As1 Ga1 Sc4 Se2 [#10] / r²SCAN / 400–700 nm absorption cross section per volume of a sphere in water in the small-particle limit: 18 μm²/μm³ / 700–1350 nm absorption cross section per volume of a sphere in water in the small-particle limit: 8.1 μm²/μm³